First-principles data

Within harmonic transition-state theory on r²SCAN+rVV10//rev-vdW-DF2, the C54-TiSi2(111) surface step Ti(CH3)Cl3(a) → Ti(CH3)Cl2(a) + Cl(a) (Si-terminated, 8.8 CH3/nm² preadsorbed) (1.36 nm² cell) (remark: the same calculation in rev-vdW-DF2 missed its lab check on clean surfaces' barriers; the surface itself rearranges; an adsorbed state may be short-lived; it may split as it lands; the barrier may be too high, as the path starts above the reactants' lowest state; the layer rearranges into a higher form than its reference, and a lower one may exist; may include a further rebuilding of the surface; may be too fast, as any rise to the separated fragments isn't counted) is found to have a log10 of the forward rate constant in s⁻¹ (200 °C) of -10.4, a log10 of the forward rate constant in s⁻¹ (300 °C) of -6.7 and a log10 of the forward rate constant in s⁻¹ (400 °C) of -4.0.
Within harmonic transition-state theory on r²SCAN+rVV10//rev-vdW-DF2, the reaction CH2CO* → CH2* + CO* on Ir(100) (remark: the same calculation in rev-vdW-DF2 missed its lab check on barriers) is found to have a log10 of the forward rate constant in s⁻¹ (200 °C) of 7.9, a log10 of the forward rate constant in s⁻¹ (300 °C) of 9.0, a log10 of the forward rate constant in s⁻¹ (400 °C) of 9.8, a log10 of the backward rate constant in s⁻¹ (300 °C, per site at unit coverages) of 1.2 and a log10 of the reaction probability per collision from the gas (300 °C) of 0.0.
Within harmonic transition-state theory on r²SCAN+rVV10//rev-vdW-DF2, the reaction Ru(cyclo[CCHCHCHCHCH])(tmm)* → Ru(tmm)* + cyclo[CCHCHCHCHCH]* on Ru(0001) (tmm: trimethylenemethane) (remark: the same calculation in rev-vdW-DF2 missed its lab check on barriers; an adsorbate's ring lies on the surface, and has nearly left its metal) is found to have a log10 of the forward rate constant in s⁻¹ (200 °C) of 3.2, a log10 of the forward rate constant in s⁻¹ (300 °C) of 4.9 and a log10 of the forward rate constant in s⁻¹ (400 °C) of 6.1.
Within harmonic transition-state theory on optB88-vdW//rev-vdW-DF2, cyclo[CH(SiCl3)CHCHCHCH]* → cyclo[CH(SiCl2)CHCHCHCH]* + Cl* on the Si-terminated (110) surface of Mo5Si3 (remark: the same calculation in rev-vdW-DF2 missed its lab check on barriers) is found to have a log10 of the forward rate constant in s⁻¹ (200 °C) of 3.3, a log10 of the forward rate constant in s⁻¹ (300 °C) of 5.0, a log10 of the forward rate constant in s⁻¹ (400 °C) of 6.2, a log10 of the backward rate constant in s⁻¹ (300 °C, per site at unit coverages) of -6.0 and a log10 of the reaction probability per collision from the gas (300 °C) of -0.4.
PO* → O* + P* on Rh(100) was studied in harmonic transition-state theory on rev-vdW-DF2 (remark: this method missed its lab check on barriers), where its log10 of the forward rate constant in s⁻¹ (200 °C) equals -3.1, its log10 of the forward rate constant in s⁻¹ (300 °C) equals -0.4, its log10 of the forward rate constant in s⁻¹ (400 °C) equals 1.6 and its log10 of the backward rate constant in s⁻¹ (300 °C, per site at unit coverages) equals -0.4.
the elementary step SiCl3OC(CH3)(CHC(CH3)(O))* → SiCl3* + acac* on Ni/Si-terminated NiSi(010), axis setting b < a < c (acac: acetylacetonate) was studied in harmonic transition-state theory on r²SCAN+rVV10//rev-vdW-DF2 (remark: the same calculation in rev-vdW-DF2 missed its lab check on barriers; a lower, chelated state may have been missed; the path may rise further; only an estimate, as no saddle converged), where its log10 of the forward rate constant in s⁻¹ (200 °C) equals 7.8, its log10 of the forward rate constant in s⁻¹ (300 °C) equals 8.7 and its log10 of the forward rate constant in s⁻¹ (400 °C) equals 9.3.
Within harmonic transition-state theory on RPBE//rev-vdW-DF2, the dissociation step *SiCl3CH3 → *CH3 + *SiCl3 on the (110) facet of CoSi2 terminated by both Co and Si (remark: a lower path, on which other bonds change too, may exist; the reactant is unbound in this method, so this means little) is found to have a log10 of the forward rate constant in s⁻¹ (200 °C) of -10.1, a log10 of the forward rate constant in s⁻¹ (300 °C) of -6.3 and a log10 of the forward rate constant in s⁻¹ (400 °C) of -3.6.
Within harmonic transition-state theory on optB88-vdW//rev-vdW-DF2, the surface reaction CpHf(N(CH3)2)2(ads) → Hf(N(CH3)2)2(ads) + Cp(ads) on Hf/N-terminated HfN(100) (remark: the same calculation in rev-vdW-DF2 missed its lab check on barriers; the barrier may be too low, as DFT didn't follow the whole path; a much lower path may exist; DFT didn't follow the whole path) is found to have a log10 of the forward rate constant in s⁻¹ (200 °C) of 1.6, a log10 of the forward rate constant in s⁻¹ (300 °C) of 3.7, a log10 of the forward rate constant in s⁻¹ (400 °C) of 5.1 and a log10 of the backward rate constant in s⁻¹ (300 °C, per site at unit coverages) of 2.1.